| compound | space group | case | theory | calculated band-gap energy [eV] |
|---|---|---|---|---|
| Al3P2As | I-4m2 | +1% biaxial strain in the (001) plane | DFT (LDA) | 1.27 |
| hexagonal Ti$_{4}$WC$_{5}$ | P$\bar{6}$m2, no. 187 | - | HISS | 0.00 |
| monoclinic Zn$_{4}$CdO$_{5}$ | C2/m, no. 12 | at the lattice parameters of MgZn$_{4}$O$_{5}$ | DFT-HSE06 | 2.51 |
| orthorhombic W$_{2}$VC$_{2}$N | Amm2, no. 38 | at the lattice parameters of NbW$_{2}$C$_{2}$N | HISS | 0.00 |